Compound	Space group	Case	Functional	Mass density ρ of the liquid phase at 1060 K from first-principles MD [g cm⁻³]	Average atomic diffusion coefficient in the melt at 1060 K from ab initio molecular dynamics [10⁻⁵ cm²/s]	AIMD DOS at E_F of the melt at 1060 K [per eV and atom]
La5Ni2	C2/c	temperature: 1060, phases: melt	DFT (r2SCAN)	6.27	1.8	1.15